With DFT-LDA, we obtain for cubic hafnium disulfide (HfS2) in Pa-3 a transverse speed of sound in a polycrystal of 2.441 km/s and an elastic Debye temperature of 303.4 K.